Compound	Space group	Theory	Magnetic moment [Bohr magnetons per atom]
YTa2Pd9	P4/mmm	DFT (r2SCAN)	0.1
CrThSe₃	No. 62	DFT (r2SCAN)	0.8
LiNiUS₃	No. 11	DFT (r2SCAN)	0.2
ScVCu₄Zn₂	No. 123	DFT (r2SCAN)	0.0